Calculated properties

DFT (PBEsol) run on δ-Pd2Al3, substitutional Ag on the Pd site, doped with 3.57% silver finished: electronic density of states near the Fermi level (within about 0.4 eV) = 0.236 states/eV per atom
r2SCAN+SOC run on orthorhombic Ir5RhAl6 (Cmmm, orthorhombic), neutral N at an interstitial site, 36 atoms per supercell finished: electronic density of states near the Fermi level (within about 0.4 eV) = 0.242 states/eV per atom
hybrid DFT (HSE06) run on tetragonal TiNb2Mo2Co (I4/mmm, tetragonal) finished: electronic density of states near the Fermi level (within about 0.4 eV) = 0.608 states/eV per atom
optB88-vdW run on TaMoS3Te (Pm), As substituting for S (site 1 of 6), 1 in 12 finished: electronic density of states near the Fermi level (within about 0.4 eV) = 0.507 states/eV per atom
DFT (PBEsol) run on orthorhombic CaMg4Rh (Pmma, orthorhombic) finished: electronic density of states near the Fermi level (within about 0.4 eV) = 0.538 states/eV per atom
DFT (PBEsol) run on monoclinic Sn5Ge8Si (Cm, monoclinic), substitutional Sb on the Sn site (site 2 of 5), substituted fraction x = 1/15 finished: electronic density of states near the Fermi level (within about 0.4 eV) = 0.163 states/eV per atom
DFT-LDA run on tetragonal Au14AgAl (P4/mmm, tetragonal), neutral Au-site vacancy (site 4 of 5), 32 atoms per supercell finished: electronic density of states near the Fermi level (within about 0.4 eV) = 0.308 states/eV per atom
TPSS run on tetragonal Ta2NbSi2 (P4/mbm, tetragonal) finished: electronic density of states near the Fermi level (within about 0.4 eV) = 0.557 states/eV per atom
r2SCAN+SOC run on trigonal Cs2TcF6 (P-3m1, trigonal), substitutional K on the Cs site, doped with 25% potassium finished: electronic density of states near the Fermi level (within about 0.4 eV) = 0.890 states/eV per atom
optB88-vdW run on tetragonal Ni12AgSn3 (P4/mmm, tetragonal) finished: electronic density of states near the Fermi level (within about 0.4 eV) = 1.096 states/eV per atom, electron spin polarization in an energy window around EF = -19.49 %, maximum spin magnetic moment on a single atom = 0.416 Bohr magnetons
SOGGA run on hexagonal BaPtBi (P-6m2, hexagonal), substitutional K on the Ba site, substituted fraction x = 1/8 finished: electronic density of states near the Fermi level (within about 0.4 eV) = 0.605 states/eV per atom
mBEEF run on hexagonal TaNi3 (P63/mmc, hexagonal), neutral Ni-site vacancy, 24 atoms per supercell finished: electronic density of states near the Fermi level (within about 0.4 eV) = 0.543 states/eV per atom
hybrid DFT (HSE06) run on BaIn3Bi2 (C2/m) finished: electronic density of states near the Fermi level (within about 0.4 eV) = 0.330 states/eV per atom
HSE12 run on Nb3In (Pm-3n) finished: electronic density of states near the Fermi level (within about 0.4 eV) = 0.960 states/eV per atom
HSE12s run on tetragonal Cr5P4 (I4/m, tetragonal) finished: electronic density of states near the Fermi level (within about 0.4 eV) = 0.328 states/eV per atom
DFT (r2SCAN) run on orthorhombic Ba2Rh5Ge4 (Fmmm, orthorhombic), neutral antisite Rh on the Ge sublattice, 33 atoms per supercell finished: electronic density of states near the Fermi level (within about 0.4 eV) = 0.414 states/eV per atom
SOGGA run on Mn2CoGe (P4/mmm), In substituting for Ge, 1 in 8 finished: electronic density of states near the Fermi level (within about 0.4 eV) = 0.952 states/eV per atom, electron spin polarization in an energy window around EF = -5.78 %, cell spin magnetic moment = 42.2 Bohr magnetons, maximum spin magnetic moment on a single atom = 2.325 Bohr magnetons
DFT (r2SCAN) run on cubic NiSi2 (Fm-3m, cubic), substitutional vanadium on the Si site, doped with 6.25% vanadium finished: electronic density of states near the Fermi level (within about 0.4 eV) = 0.373 states/eV per atom
DFT (r2SCAN) run on trigonal Hf3PtAl3Ge2 (P31m, trigonal) finished: electronic density of states near the Fermi level (within about 0.4 eV) = 0.568 states/eV per atom
DFT (r2SCAN) run on tetragonal LaFeIn5 (P4/mmm, tetragonal), substitutional Pb on the In site (12-fold site), substituted fraction x = 1/20 (remark: not the ground state) finished: electronic density of states near the Fermi level (within about 0.4 eV) = 0.542 states/eV per atom, electron spin polarization in an energy window around EF = -18.92 %, cell spin magnetic moment = 8.589 Bohr magnetons, maximum spin magnetic moment on a single atom = 2.553 Bohr magnetons
DFT (r2SCAN) run on hexagonal TiFeP (P-62m, hexagonal) finished: electronic density of states near the Fermi level (within about 0.4 eV) = 0.651 states/eV per atom
r2SCAN+SOC run on hexagonal Hf6Zr2Mn (P-62m, hexagonal) finished: electronic density of states near the Fermi level (within about 0.4 eV) = 1.077 states/eV per atom
r2SCAN+rVV10 run on CoNi3Cu4 (P4mm), Li substituting for Cu (site 2 of 3), 1 in 16 finished: electronic density of states near the Fermi level (within about 0.4 eV) = 0.648 states/eV per atom, electron spin polarization in an energy window around EF = -53.41 %, cell spin magnetic moment = 14.6 Bohr magnetons, maximum spin magnetic moment on a single atom = 1.993 Bohr magnetons
DFT (PBEsol) run on Ag3Cu (P4/nmm), Cd substituting for Ag (site 3 of 3), 1 in 24 finished: electronic density of states near the Fermi level (within about 0.4 eV) = 0.289 states/eV per atom